DFT results

Task: estimate the rev-vdW-DF2//r2SCAN+rVV10 result for the reaction Mo(cht)(CO)3 → Mo(cht)(CO)2* + CO* (Mo(cht)(CO)3 = tricarbonyl(cycloheptatriene)molybdenum) at a full inhibitor layer of butanal (bound by butanal → C4H7O* + ½ H2; 4.0 per nm²), less one molecule per cell, on bare W(110) (1.48 nm² cell) (remark: not checked against measurements; a higher saddle may lie on the way; from a constrained structure, not a true saddle; the inhibitors move aside, over an unknown barrier).
Answer: transition-state energy (relative to the separated reactants) -1.94 eV, activation barrier (from the adsorbed state) 0.60 eV and shift of the transition-state energy by the inhibitor (inhibited less uninhibited surface, each at its best site) 3.28 eV